formula & space group & case & theory & remark & magnetization M [μB/atom] \\
\hline
Fe3GaO & Pm-3m & - & r²SCAN & - & 1.34 \\
Fe$_{2}$PtCo & I4/mmm, tetragonal & - & GGA-PBE & - & 1.79 \\
LiRh$_{3}$Fe$_{2}$O$_{8}$ & R3m, rhombohedral & - & r²SCAN & - & 0.00 \\
HfMoZrWO8 & P2 & - & r²SCAN & - & 0.17 \\
Ru$_{4}$GeSi & P$\bar{6}$m2, hexagonal & P = 6 GPa & r²SCAN & doubtful & 0.40 \\
Sr3V2O5Br2 & I4/mmm & - & GGA-PBEsol & - & 0.33 \\
FePb2TaO6 & Pmna & - & DFT-LDA & not the ground state & 0.37 \\
Sb$_{2}$TaOsO$_{8}$ & I$\bar{4}$, tetragonal & - & revPBE & - & 0.05 \\